Computed values

According to DFT-r2SCAN, NdIrIn2 in Cmcm (remark: 4f levels left out) has a calculated electronic band gap of 0.00 eV.